First-principles data

Formula  Method  Result
R-3m PtCoO2(01-12) on P-4m2 AlInP2(100) [zincblende (110)]  r2SCAN+rVV10  shortest interfacial contact distance 1.82 angstrom; interface dipole Δ 0.352 eV
film of Cr₂AlC(0001) on RbTmO₂(101̄4), fit 2  r2SCAN+rVV10  shortest interfacial contact distance 2.06 angstrom; interface dipole Δ 3.65 eV
Im-3m Na(110) on Pna21 MgSiN2(010)  r2SCAN+rVV10  shortest interfacial contact distance 2.29 angstrom; interface dipole Δ -0.430 eV
Fm-3m Au(111) on P-3m1 CaMg2N2(0001)  r2SCAN+rVV10  shortest interfacial contact distance 2.67 angstrom; interface dipole Δ 2.03 eV
film of LaSe(100) on Ba₂PbO₄(001)  r2SCAN+rVV10  shortest interfacial contact distance 2.09 angstrom; interface dipole Δ 0.185 eV
film of Pd(110) on Ba₂ZnAs₂(110), fit 2  r2SCAN+rVV10  shortest interfacial contact distance 2.34 angstrom; interface dipole Δ 3.15 eV
film of AlAsO₄(101̄2) on rhombohedral Al₂O₃(011̄2), fit 3  r2SCAN+rVV10  shortest interfacial contact distance 1.75 angstrom
P-62m Pd2Si(10-10) on Pnma Ba3GeO(010)  r2SCAN+rVV10  shortest interfacial contact distance 1.64 angstrom; interface dipole Δ 2.48 eV
film of Au(111) on B₆P(0001)  r2SCAN+rVV10  shortest interfacial contact distance 2.12 angstrom; interface dipole Δ -0.183 eV
film of Au(111) on hexagonal Si₃N₄(0001), fit 2  r2SCAN+rVV10  shortest interfacial contact distance 2.21 angstrom; interface dipole Δ -0.309 eV
film of Co₂Si(100) on HfSe₃(101̄), fit 3  r2SCAN+rVV10  shortest interfacial contact distance 2.25 angstrom; interface dipole Δ -1.24 eV
Pa-3 RuS2(100) on P4/nmm AgLaOS(001)  r2SCAN+rVV10  shortest interfacial contact distance 2.52 angstrom; interface dipole Δ 0.354 eV
film of Ti₃SiC₂(0001) on SiS₂(100)  r2SCAN+rVV10  shortest interfacial contact distance 2.32 angstrom; interface dipole Δ 0.0605 eV
film of VTc(110) on ferroelectric orthorhombic HfO₂(110)  r2SCAN+rVV10  shortest interfacial contact distance 1.82 angstrom; interface dipole Δ 1.66 eV
film of YH₂(111) on SnO(001)  r2SCAN+rVV10  shortest interfacial contact distance 2.83 angstrom; interface dipole Δ -1.02 eV
film of monoclinic MoTe₂(001) on Cu₃AsS₄(010)  r2SCAN+rVV10  shortest interfacial contact distance 2.70 angstrom; interface dipole Δ -0.174 eV